Calculated properties

| formula | space group | system | method | result |
|---|---|---|---|---|
| calcium zinc oxysulfide (CaZnOS) | P6_3mc | uniaxially strained by +1.5% along [11-20] | DFT (r2SCAN) | energy relative to the unstrained structure 1.246 meV per atom; uniaxial stress (+ tensile, − compressive) 1.531 GPa |
| Ca1 Ge2 Se4 Sr1 | P2/m | (001)-plane biaxial strain: +2.4% | r2SCAN+rVV10 | energy relative to the unstrained structure 7.630 meV per atom; half-trace of the in-plane stress tensor (compression negative) 1.957 GPa |
| germanium ditelluride (GeTe2) | Fdd2 | (001)-plane biaxial strain: +1.5% | PET-OMat-S+D3(BJ) (machine-learned potential) | energy relative to the unstrained structure 1.513 meV per atom; half-trace of the in-plane stress tensor (compression negative) 0.446 GPa |
| rock-salt gallium nitride | - | uniaxially strained by +2% along [001], zero transverse strain | PET-OMAD-S (machine-learned potential) | energy relative to the unstrained structure 3.976 meV per atom; uniaxial stress (+ tensile, − compressive) 6.392 GPa |